Calculated properties

hydroxylated α-Al2O3(0001), with 15.3 bridging OH per nm², Al atom (in C4H13AlN; bonded to 2 H and N, and to 2 O of the surface) of the adsorbed product of the step O-H* + AlH3(NEtMe2) → O-AlH2(NEtMe2)* + H2, coverage 0.73 per nm² by PBEsol ΔSCF on r2SCAN+rVV10 geometries (remark: its lab check passed, but had no case like this; the product may have lower forms) → Al 2p3/2 relative binding energy (substrate line set to zero) -0.09 eV